1. monoclinic Sn5In4 (C2/m): HSEsol calculated E_g 0.00 eV
2. Pd3AuBi6Sb2 (R-3): r2SCAN+SOC near-Fermi-level density of states (DOS, window half-width ≈ 0.4 eV) 0.407 states/eV per atom
3. (110)-oriented tetragonal Al2CuAg3 surface (P4mm), 4.3 Å film: HSE06 calculated E_g 0.00 eV
4. tetragonal Zn4CaSi3 (P4/mmm): PBEsol near-Fermi-level density of states (DOS, window half-width ≈ 0.4 eV) 0.213 states/eV per atom, Hill-averaged shear modulus G_H 29.05 GPa, Young's modulus (Voigt–Reuss–Hill average) 77.74 GPa, C11 105.0 GPa, C12 61.10 GPa, C13 68.10 GPa
5. FeRhNi2 (P4/mmm), neutral Rh-on-Fe antisite, 32-atom cell, from the pure elements: PBEsol E_f 0.71 eV
6. Ti2Cu3Al3 (Pmmm): PBEsol near-Fermi-level density of states (DOS, window half-width ≈ 0.4 eV) 0.723 states/eV per atom
7. monoclinic Zn4Cd2MgO7 (Cm), neutral O vacancy (site 5 of 7), 42-atom cell: HSE06 calculated max. energy gap near E_F 1.583 eV, calculated energy of the lowest unoccupied state relative to the highest occupied state 1.583 eV
8. (010)-oriented monoclinic PtCaSi surface (P21/c), 5.7 Å film: MS1 (remark: doubtful: it includes the strain energy of another functional's geometry) surface energy 1.08 J/m²
9. tetragonal Cu4Ni3Co (P-4m2), Pt substituting for Co, 1 in 4: BEEF-vdW near-Fermi-level density of states (DOS, window half-width ≈ 0.4 eV) 1.026 states/eV per atom, DOS spin polarization near E_F -50.10 %, net spin magnetic moment per cell 9.1 μB, maximum site-projected spin moment 1.663 μB
10. BaScAgS2Se (Cmcm), Co substituting for Ag, 1 in 6: B3LYP (remark: doubtful) calculated max. energy gap near E_F 1.775 eV
11. (110)-oriented monoclinic Cu3TlS2 surface (C2/m), 10.9 Å film: r²SCAN electron affinity 3.75 eV
12. tetragonal InCo2U2 (P4/mbm), Zr substituting for U, 1 in 12: PBEsol near-Fermi-level density of states (DOS, window half-width ≈ 0.4 eV) 1.740 states/eV per atom
13. (110)-oriented tetragonal Cu4Au5Ge surface (P4/mmm), 6.6 Å film: HSE06 (remark: doubtful: it includes the strain energy of another functional's geometry) surface energy 0.94 J/m²
14. trigonal Ga2Fe2S5 (P-3m1), 2D sheet, 1 layer: LDA (remark: not the ground state) near-Fermi-level density of states (DOS, window half-width ≈ 0.2 eV) 0.913 states/eV per atom, DOS spin polarization near E_F -64.09 %, maximum site-projected spin moment 3.050 μB
15. HfMnIrRh (F-43m), (110) surface, 6.6 Å film: LDA vacuum work function 4.46 eV
16. orthorhombic ZnCo2Y2 (Immm), Cu substituting for Co, 1 in 12: r²SCAN (remark: doubtful) near-Fermi-level density of states (DOS, window half-width ≈ 0.4 eV) 0.765 states/eV per atom, DOS spin polarization near E_F -21.75 %, net spin magnetic moment per cell 4.383 μB, maximum site-projected spin moment 1.067 μB